DFT results

| Compound | System | Functional | Remark | Result |
|---|---|---|---|---|
| α-Ga2O3 (R-3c) with Ti on 6.25% of the Ga sites (2.6×10²¹ cm⁻³) | periodic array of neutral dopants, at the undoped r2SCAN lattice, site symmetry 1, no spin-orbit coupling | TASK on r²SCAN geometries | not checked against measurements; another form is close in energy, and other methods may prefer it | M_rms·V_cell for dopant scattering of electrons (q = 0.86 Å⁻¹, states 1.91 eV from Ec) 26 eV Å³ |
| Pt(110)/P21/c-HfO₂(001)/Pt(110) heterostructure in short circuit | 8 cation planes, same lattice as the polar phase, twofold axis a lying along the polar phase's long axis, fcc Pt electrodes strained onto the film, abrupt monodomain | TASK on r²SCAN+rVV10 geometries | the same calculation in HSE06 missed its lab check; the electrode is strained by up to 6.2%; an electrode reconstructed | electron injection barrier (average of top and bottom contacts) 2.80 eV; two-interface average hole barrier Φh 2.68 eV |